Within LDA, the Mn-Cr-Pt compound Mn3CrPt12 (Im-3m) is found to have a volume of 14 Å³ per atom. Neutral antisite Cu on the Ag sublattice (Cu_Ag) in silver copper sulfide AgCuS (Cmcm) (vs. pure elements, 24 atoms/cell) was studied in PBEsol, where its formation energy equals 0.0 eV. Within HSE06, the Rh-Al compound Rh2Al3 (P-3m1) is found to have a density of states within about 0.2 eV of the Fermi level of 0.491 states/eV per atom. Within PBEsol, the calcium vanadium oxide CaV4O10 (Pm) is found to have a density of states within about 0.4 eV of the Fermi level of 0.256 states/eV per atom, a spin polarisation near the Fermi level of 30.26 % and a largest spin moment on one atom of 0.407 μB.